First-principles data

Crystal  System  Theory  Remark  Result
amorphous In-Ga-Zn oxide (In:Ga:Zn = 1:3:6)  Ga atom (bonded to 4 O; 3.77 Å from the defect) at an O vacancy (charge +2; the missing O was bonded to 1 Ga and 3 Zn; nearest metals Ga at 2.0 Å, Zn at 2.1 Å, Zn at 2.7 Å, Zn at 2.8 Å and Ga at 3.4 Å)  LAK on r2SCAN geometries  such values missed their lab check; a learned potential made the glass; the sign means little, as η is near 1  quadrupole coupling C_Q of ⁷¹Ga -12.8 MHz
a-InGaZnO$_{4}$ at a low density of 5.24 g/cm³  Ga atom (bonded to 4 O; 3.85 Å from the defect) at an O vacancy with one H 2.3 Å away (charge +1; as H on metal; the missing O was bonded to 1 In, 1 Ga and 1 Zn; the metals nearest to the vacant site are In at 2.1 Å, Zn at 2.4 Å, Ga at 3.3 Å, In at 3.5 Å and Zn at 3.7 Å)  LAK on r2SCAN geometries  such values missed their lab check; a learned potential made the glass; includes a lasting rearrangement of the glass  quadrupole coupling C_Q of ⁷¹Ga -17.3 MHz
amorphous Ga-Zn-O with Ga:Zn = 5:1  Ga atom (bonded to 4 O at 1.83 to 1.91 Å), defect-free, quenched sample 3  r2SCAN with semicore states  such values missed their lab check; a learned potential made the glass  quadrupole coupling C_Q of ⁷¹Ga 22.1 MHz
am-Ga$_{2}$O$_{3}$  Ga atom (bonded to 4 O at 1.83 to 1.92 Å) (the lower in coupling of 2 such), defect-free, quenched sample 6  r2SCAN with semicore states  such values missed their lab check; a learned potential made the glass; the sign means little, as η is near 1  quadrupole coupling C_Q of ⁷¹Ga -20.1 MHz
amorphous In-Ga oxide (In:Ga = 1:5)  Ga atom (neighbours O at 1.85, 1.85 and 1.87 Å; H at 1.54 Å; nearest metal Ga at 3.04 Å; 1.54 Å from the defect) at an O vacancy holding one H (charge -1; as H on metal; the missing O was bonded to 1 In and 2 Ga; nearest metals Ga at 1.6 Å, Ga at 2.0 Å, In at 2.2 Å, Ga at 3.3 Å and Ga at 3.3 Å)  HSE06 on r2SCAN geometries  such values missed their lab check; a learned potential made the glass; metals trap two of the electrons, and in HSE06 such forms are almost never as stable as charge +1  quadrupole coupling C_Q of ⁷¹Ga -22.2 MHz; field-gradient asymmetry η 0.41
amorphous Ga-Zn oxide (Ga:Zn = 1:1)  Ga atom (bonded to 5 O at 1.81 to 2.03 Å), defect-free, quenched sample 3  r2SCAN with semicore states  such values missed their lab check; a learned potential made the glass  quadrupole coupling C_Q of ⁷¹Ga -19.6 MHz
amorphous In-Ga-Zn oxide (In:Ga:Zn = 2:3:1)  Ga atom (neighbours O at 1.80, 1.81 and 1.93 Å; H at 1.65 Å; nearest metal Ga at 3.01 Å; 1.65 Å from the defect) at an O vacancy holding one H (charge +1; as H on metal; the missing O was bonded to 1 In, 2 Ga and 1 Zn; nearest metals Ga at 1.8 Å, Zn at 2.2 Å, In at 2.4 Å, Ga at 3.1 Å and Zn at 3.5 Å)  LAK on r2SCAN geometries  such values missed their lab check; a learned potential made the glass; includes a lasting rearrangement of the glass  quadrupole coupling C_Q of ⁷¹Ga -29.7 MHz; field-gradient asymmetry η 0.38
amorphous In-Ga oxide (In:Ga = 1:2)  Ga atom (bonded to 4 O at 1.83 to 1.94 Å), defect-free, quenched sample 5  LAK on r2SCAN geometries  such values missed their lab check; a learned potential made the glass  quadrupole coupling C_Q of ⁷¹Ga -20.8 MHz
amorphous In-Ga-Zn-O (In:Ga:Zn = 1:4:1)  Ga atom (bonded to 4 O; 3.16 Å from the defect) at interstitial H (charge -1; as H on metal; nearest metals Ga at 1.7 Å, Zn at 1.9 Å, Ga at 2.5 Å, Ga at 2.6 Å and Ga at 3.2 Å)  HSE06 on r2SCAN geometries  such values missed their lab check; a learned potential made the glass; usually not the lowest form at this charge  quadrupole coupling C_Q of ⁷¹Ga -15.5 MHz
amorphous In-Ga-Zn-O (In:Ga:Zn = 1:2:1)  Ga atom (bonded to 5 O; 3.89 Å from the defect) at interstitial H (charge -1; as H on metal; nearest metals Ga at 1.7 Å, In at 2.1 Å, Zn at 3.5 Å, Ga at 3.6 Å and Ga at 3.8 Å)  r2SCAN meta-GGA  such values missed their lab check; a learned potential made the glass; usually not the lowest form at this charge; includes a lasting rearrangement of the glass; the sign means little, as η is near 1  quadrupole coupling C_Q of ⁷¹Ga -9.5 MHz; field-gradient asymmetry η 0.95
amorphous In-Ga-Zn oxide (In:Ga:Zn = 2:1:1)  Ga atom (bonded to 4 O; 3.69 Å from the defect) at an O vacancy with one H 2.3 Å away (charge -1; as H on metal; the missing O was bonded to 1 In, 1 Ga and 1 Zn; the metals nearest to the vacant site are Ga at 1.6 Å, In at 1.8 Å, Zn at 2.6 Å, Zn at 2.9 Å and Ga at 3.4 Å)  r2SCAN meta-GGA  such values missed their lab check; a learned potential made the glass; metals trap two of the electrons, and in HSE06 such forms are almost never as stable as charge +1  quadrupole coupling C_Q of ⁷¹Ga 23.0 MHz; field-gradient asymmetry η 0.69
amorphous Ga-Zn-O with Ga:Zn = 2:1  Ga atom (bonded to 4 O at 1.80 to 1.86 Å), defect-free, quenched sample 4  r2SCAN with semicore states  such values missed their lab check; a learned potential made the glass  quadrupole coupling C_Q of ⁷¹Ga -19.8 MHz